| crystal | symmetry | case | functional | remark | result | experiment |
|---|---|---|---|---|---|---|
| hexagonal SrRh6SbAs3 | #187 | neutral missing Rh atom (11-fold site), 33-atom host supercell | DFT (PBEsol) | - | density of states within about 0.4 eV of the Fermi energy 0.488 states/eV per atom | - |
| monoclinic Cd2Si2P3As | #5 | - | PET-MAD-S 1.6 (machine-learned potential) | - | ΔEf -0.3 eV/atom | - |
| CrGe2 | Pnma | (001) surface, 8.2 Å film | DFT (r2SCAN) | - | total magnetic moment per atom 0.7 μB per atom | - |
| rhombohedral AgSb3 | #166 | (11-20) surface plane, film 12.6 angstroms in thickness | DFT (LDA) | - | vacuum work function 4.6 eV | - |
| orthorhombic Ca3Cd4 | #71 | - | BEEF-vdW | - | density of states within about 0.4 eV of the Fermi energy 0.696 states/eV per atom | - |
| tetragonal VNbW2O10 | #99 | - | CAM-B3LYP | doubtful | calculated maximum gap around the Fermi energy 3.783 eV | - |
| cubic AuBi | #225 | (110) surface plane, film 18.6 angstroms in thickness | v2-sregTM | - | calculated energy gap 0.0 eV | - |
| tetragonal TaCo4Ga3 | #139 | (100) surface plane, film 6.1 angstroms in thickness | DFT (PBEsol) | - | density of states within about 0.2 eV of the Fermi energy 0.641 states/eV per atom; maximum site-projected spin moment 0.000 Bohr magnetons | - |
| rocksalt SrS | - | (110) surface plane, film 10.6 angstroms in thickness | DFT (PBEsol) | - | electron affinity 2.1 eV | - |
| rhombohedral BiScTe3 | #160 | 2D sheet, number of layers: 1 | DFT (r2SCAN) | doubtful | ionization potential 5.4 eV | - |
| trigonal RbK2I3 | #164 | - | HSE03 | - | effective mass of electrons 0.34 m₀ | - |
| B-V2O5 | #15 | Co-on-vanadium substitution, sublattice concentration 1/8 | N12 | - | total spin magnetic moment of the cell 1.997 Bohr magnetons; maximum site-projected spin moment 0.973 Bohr magnetons | - |
| Ag2HfCl6 | - | 2D sheet | DFT (r2SCAN) | - | ionization potential 7.1 eV | - |
| orthorhombic Rb2CdPb | #63 | In-on-Pb substitution, sublattice concentration 1/8 | PET-OMat-S (machine-learned potential) | - | ΔE_sub 0.5 eV | - |
| tetragonal PdPtGe | #129 | (100) surface plane, film 5.7 angstroms in thickness | MS-B86bl | doubtful: it includes the strain energy of another functional's geometry | surface energy per unit area 1.4 J/m² | - |
| YRuPdSi2 | I-4m2 | Zn substituting for Si, 1 in 10 | r2SCAN+SOC | doubtful: it includes the strain energy of another functional's geometry | ΔE_sub 1.2 eV | - |
| La2Pd4NiSb3 | P-4m2 | neutral Pd vacancy (site 2 of 3), 30-atom cell, from the pure elements | SevenNet-l3i5 (machine-learned potential) | - | E_f 0.8 eV | - |
| tetragonal SrCuO2 | - | - | DFT (LDA) | - | volume 13 Å³ per atom | - |
| Ti3MoN2 | C2/m | (100) surface, 8.5 Å film | hybrid DFT (HSE06) | - | density of states within about 0.2 eV of the Fermi energy 0.344 states/eV per atom | - |
| orthorhombic TlP5 | #26 | S-on-P substitution (site 4 of 8), sublattice concentration 1/20 | TPSS | doubtful: it includes the strain energy of another functional's geometry | ΔE_sub 0.4 eV | - |
| tetragonal YbCoIn5 | #123 | neutral Co self-interstitial, 28-atom host supercell | DFT (PBEsol) | - | spin polarisation near the Fermi level -3.12 %; maximum site-projected spin moment 0.670 Bohr magnetons | - |
| YGaN2 | P3m1 | - | PET-OMAD-S (machine-learned potential) | - | lowest ω_opt(Γ) (< 0 if imaginary) 118.5 cm^-1 | - |
| tetragonal Cs3TlCd2Ti2O8 | #81 | - | BEEF-vdW | doubtful | directionally averaged hole effective mass (harmonic mean) 2.757 m₀ | - |
| tetragonal BiOBr | #129 | 2D sheet, number of layers: 1 | GW (G0W0@r2SCAN) | - | calculated energy gap 4.1 eV | bulk BiOBr (P4/nmm): band gap 2.75 eV (indirect) |